Computed values

According to ωB97M-V//ωB97X-D3(BJ), the gas-phase dissociation ZnMeCl⁺ → ZnMe + Cl⁺ (remark: not checked against measurements) has a fragmentation energy at 0 K of 7.35 eV.
At the ωB97M-V//ωB97X-D3(BJ) level, the gas-phase dissociation Pd(CO)4⁺ → Pd(CO)3⁺ + CO (remark: not checked against measurements) shows a fragmentation energy at 0 K of 0.54 eV.
According to ωB97M-V//ωB97X-D3(BJ), the reaction PdH₂⁺(g, rearranged) → PdH⁺(g) + H(g) (remark: not checked against measurements) has a fragmentation energy at 0 K of 3.11 eV.
According to ωB97M-V//ωB97X-D3(BJ), the gas-phase dissociation Ir(hfac)(CO)⁺ → Ir(hfac)⁺ + CO (hfac: hexafluoroacetylacetonato) (remark: not checked against measurements; far from the other functionals) has a fragmentation energy at 0 K of 2.40 eV.
At the ωB97M-V//ωB97X-D3(BJ) level, SnHF₂⁻(g) → SnF₂⁻(g) + H(g) (remark: not checked against measurements) shows a fragmentation energy at 0 K of 2.75 eV.
According to ωB97M-V//ωB97X-D3(BJ), the gas-phase dissociation GaMe(NH2)⁺ → GaMe + NH2⁺ (remark: not checked against measurements) has a fragmentation energy at 0 K of 6.93 eV.
According to ωB97M-V//ωB97X-D3(BJ), the gas-phase dissociation MoCl3(NCMe)⁻ → MoCl3⁻ + MeCN (NCMe: acetonitrile) (remark: not checked against measurements) has a fragmentation energy at 0 K of 0.55 eV.
At the ωB97M-V//ωB97X-D3(BJ) level, the gas-phase dissociation Mo(NtBu)Me2⁻ → MoMe2⁻ + NtBu (remark: not checked against measurements; a ground state's spin is unsure) shows a fragmentation energy at 0 K of 4.70 eV.
At the ωB97M-V//ωB97X-D3(BJ) level, the gas-phase dissociation MoF2Cl4⁺ → MoF2Cl3⁺ + Cl (remark: not checked against measurements) shows a fragmentation energy at 0 K of 0.46 eV.
According to ωB97M-V//ωB97X-D3(BJ), the gas-phase dissociation MoO2Br⁻ → MoO2⁻ + Br (remark: not checked against measurements; a ground state's spin is unsure) has a fragmentation energy at 0 K of 4.40 eV.
At the ωB97M-V//ωB97X-D3(BJ) level, the gas-phase dissociation dmbd⁺ → CH3C(CH2)CCH2⁺ + CH3 (parent molecule: 2,3-dimethyl-1,3-butadiene) (remark: not checked against measurements) shows a fragmentation energy at 0 K of 2.66 eV.
At the ωB97M-V//ωB97X-D3(BJ) level, the gas-phase dissociation IrHF2⁺ → IrF2 + H⁺ (remark: not checked against measurements; unsure, as CCSD(T) disagrees) shows a fragmentation energy at 0 K of 5.65 eV.